In$_{3}$GaTe$_{4}$, atomically thin sheet, at the lattice parameters of In$_{3}$GaSe$_{4}$ | HSE06@PBE | theoretical bandgap 1.52 eV
Zn$_{3}$AlGaO$_{6}$ (No. 160) | SevenNet-l3i5+D3(BJ) (machine-learned potential) | incompressibility 165 GPa